Q: What does DFT-r2SCAN give for Ti5GeSi2 (Ama2)?
A: The density of electronic states g(E) within roughly 0.4 eV on either side of the Fermi level is 0.645 states/eV per atom.